vdW-DF-C09 gives NiAs-type magnesium monoxide a calculated band gap of 4.1 eV. In the lab, MgO (Fm-3m) shows a band gap of 7.7 eV (direct, optical). GGA-PBEsol predicts that the Ca-Mg-Pd compound Ca2Mg3Pd2 (space group C2/m, No. 12) (+2% isotropic strain within the (001) plane) has a calculated band gap of 0.0 eV. HSE gives SrCu2GeSi (space group I4mm, No. 107) a calculated band gap of 0.0 eV. HSE predicts that Zr2Fe2Al (space group Immm) (-3% uniaxial strain along [100]) has a calculated band gap of 0.0 eV. optB86b-vdW gives L10 VPt a calculated band gap of 0.0 eV. mBEEF predicts that As4S3O (space group P1, No. 1) (-1.5% isotropic strain within the (001) plane) has a calculated band gap of 0.8 eV. HSE03 predicts that ordered GaP0.25As0.25Sb0.5 (space group Amm2, No. 38) has a calculated band gap of 0.5 eV. B1WC predicts that Ba3Bi2O5Se (space group P4/mmm) has a calculated band gap of 0.7 eV. LDA gives the Ba-Cu-Zn compound Ba4CuZn (space group P4/mmm, No. 123) a calculated band gap of 0.0 eV. LDA predicts that ordered PbSnS1.5Se0.5 (space group R-3m, No. 166) (-4.5% uniaxial deformation along [0001], cell otherwise fixed) has a calculated band gap of 0.0 eV. HSE predicts that lithium tetrachlorogallate (LiGaCl4) (space group I-4, No. 82) has a calculated band gap of 6.4 eV. HSE gives Ba3SrNb2O9 (barium strontium niobium oxide) (space group P-3m1, No. 164) a calculated band gap of 4.6 eV.